Computed values

## cubic lithium gold antimonide Li$_2$AuSb [F-43m, cubic], r2SCAN-optimized geometry
LAK + Boltzmann transport with a constant mean free path results
remark: not checked against measurements; the lattice has imaginary phonons at 295 K in one or more functionals
transverse ordinary magnetoresistance Δρ/ρ$_0$ (three-axis mean, B × mean free path = 100 T·nm): 7.3 %
transverse ordinary magnetoresistance Δρ/ρ$_0$ (three-axis mean, B × mean free path = 1000 T·nm): 290 %
orbital Δρ/ρ (B ∥ I, three-axis average, Bℓ = 100 T nm): 6.6 %
orbital Δρ/ρ (B ∥ I, three-axis average, Bℓ = 1000 T nm): 150 %

## MgCp2 adsorbed on chlorinated monoclinic HfO2(-111), with 2.3 terminal Cl and 6.9 bridging Cl per nm², associative (non-dissociative) adsorption at 0.76 nm⁻²
r2SCAN+rVV10 results
surface preparation energy (distortion to the adsorption geometry): 0.01 eV
distortion energy of the adsorbate, E$_{dist}$,ads: 0.00 eV
interaction term of the adsorption energy, with adsorbate and surface in their deformed geometries: -0.53 eV
nonlocal dispersion contribution to the adsorption energy: -0.34 eV